According to rev-vdW-DF2, the P_Si defect in the topmost plane of the Si-terminated (021) surface of ZrSi₂ (axes c < a < b) (remark: this method missed its lab check on pure metals) has a substitutional incorporation energy (P source: gaseous PH₃ minus 3/2 H₂, Si sink: crystalline Si) of -1.51 eV and a segregation energy ΔE_seg referenced to a like site 5.6 Å beneath the surface (negative values favour this site) of -0.81 eV.
According to RPBE on rescaled rev-vdW-DF2 geometries, Ti_Si in tetragonal MoSi₂(110) (Mo/Si termination, site depth 2.3 Å) (remark: the same calculation in rev-vdW-DF2 missed its lab check on pure metals) has an E_sub (Ti replacing Si, solid Ti and Si as references) of 0.64 eV and a segregation energy ΔE_seg referenced to a like site 4.5 Å beneath the surface (negative values favour this site) of -0.24 eV.
At the rev-vdW-DF2 level, substitutional Sn at the Ni site 4.0 Å below the Ni/Si-terminated NiSi(111) surface (c > a > b cell setting) (remark: this method missed its lab check on pure metals; metastable, as a structure with a displaced host atom lies over 1 eV lower) shows a substitution energy (Sn taken from solid α-Sn, Ni returned to ferromagnetic solid Ni) of 3.82 eV.
According to RPBE on rescaled rev-vdW-DF2 geometries, Ni substituting for one Rh atom at a depth of 1.8 Å in Rh(100) (remark: the same calculation in rev-vdW-DF2 missed its lab check on pure metals) has an energy of substituting an atom from ferromagnetic solid nickel for rhodium, with the removed atom going to solid rhodium of 0.15 eV and a segregation energy ΔE_seg referenced to a like site 3.7 Å beneath the surface (negative values favour this site) of -0.06 eV.
At the BEEF-vdW on rescaled rev-vdW-DF2 geometries level, a substitutional germanium impurity on a host site 4.6 Å below the stepped (211) face of iridium (remark: the same calculation in rev-vdW-DF2 missed its lab check on pure metals) shows an E_sub (Ge replacing Ir, solid Ge and Ir as references) of 0.56 eV.
At the r²SCAN+rVV10 on rescaled rev-vdW-DF2 geometries level, Ta_Ru in RuAl(100) (Al-terminated, site depth 4.3 Å) (remark: the same calculation in rev-vdW-DF2 missed its lab check on pure metals) shows an E_sub (Ta replacing Ru, solid Ta and Ru as references) of 0.41 eV.
According to rev-vdW-DF2, In_Ti in Al₃Ti(110) (Al-terminated, site depth 4.0 Å) (remark: this method missed its lab check on pure metals) has a substitutional incorporation energy (In source: gaseous InH₃ minus 3/2 H₂, Ti sink: crystalline Ti) of 0.04 eV.
According to BEEF-vdW on rescaled rev-vdW-DF2 geometries, the Si-terminated IrSi(011) surface with one Si atom at 2.7 Å depth replaced by Ti (c > a > b cell setting) (remark: the same calculation in rev-vdW-DF2 missed its lab check on pure metals) has an E_sub (Ti replacing Si, solid Ti and Si as references) of -0.09 eV.
At the r²SCAN+rVV10 on rescaled rev-vdW-DF2 geometries level, S in place of one Ni atom 3.4 Å below the ferromagnetic Ni(100) surface (remark: the same calculation in rev-vdW-DF2 missed its lab check on pure metals) shows a formation energy of substitutional S from gaseous H₂S, yielding H₂ gas and ferromagnetic bulk Ni of 0.50 eV and a segregation energy ΔE_seg referenced to a like site 5.2 Å beneath the surface (negative values favour this site) of -0.02 eV.
According to r²SCAN+rVV10 on rescaled rev-vdW-DF2 geometries, the Si-terminated CoSi₂(111) surface with one Si atom at 1.5 Å depth replaced by Ni (remark: the same calculation in rev-vdW-DF2 missed its lab check on pure metals; the thin clean slab is slightly more stable with its upper planes slid) has an energy of substituting an atom from ferromagnetic solid nickel for silicon, with the removed atom going to solid silicon of 1.02 eV and a segregation energy ΔE_seg referenced to a like site 6.1 Å beneath the surface (negative values favour this site) of 0.12 eV.
According to BEEF-vdW on rescaled rev-vdW-DF2 geometries, Ga substituting for one Mo atom at a depth of 5.2 Å in Mo(111) (remark: the same calculation in rev-vdW-DF2 missed its lab check on pure metals) has a substitutional incorporation energy (Ga source: gaseous GaH₃ minus 3/2 H₂, Mo sink: crystalline Mo) of -1.01 eV.
According to r²SCAN+rVV10 on rescaled rev-vdW-DF2 geometries, substitutional Zn at the Al site 4.9 Å below the Al/Sc-terminated Al₃Sc(111) surface (remark: the same calculation in rev-vdW-DF2 missed its lab check on pure metals) has an E_sub (Zn replacing Al, solid Zn and Al as references) of 0.17 eV.